Calculated properties

diffusion of the pair of substitutional Ge and a vacancy on Ru sites along the Σ3 (112)[1-10] symmetric tilt grain boundary in CsCl-type RuAl; r2SCAN (remark: not checked against measurements; the defect's lowest form includes an antisite, and might come apart); segregation energy relative to the same defect in bulk RuAl (negative = favourable): -1.02 eV
diffusion of the Ru self-interstitial along the coincidence interface of RuAl(110) with Ti-terminated TiN(111), 13:21 heterointerface supercell, azimuthal angle 11.3°, misfit strain of 1.7% and -1.2% accommodated in TiN; RPBE (remark: the same calculation in r2SCAN missed its lab check; an idealized interface); segregation energy relative to the same defect in bulk RuAl (negative = favourable): -1.76 eV